DFT results

Crystal	Space group	Case	Method	Result
TiZrSnS6	R3	-	r²SCAN+rVV10	mass per unit volume 3.790 g/cc; average nearest-neighbour interatomic distance 2.476 Å; a-axis length 6.230 Å; cell length c 17.60 Å; mean bond length between the Zr site and its 6 nearest neighbours 2.570 Å
MgCdSi2As4	Fmm2	-	PET-MAD-S 1.6 (machine-learned potential)	energy relative to the I-4 ordering 76.47 meV/atom
CaCu	Pm-3m	on the lattice of CaZn	LAK	electronic DOS in a window of about ±0.2 eV centered on the Fermi energy 0.789 states/eV per atom; average Fermi velocity 6.100 10⁵ m/s
Ca2AgAuAs2	Pmmn	-	PET-OMAD-S (machine-learned potential)	volume per atom 21.7 Å^3/atom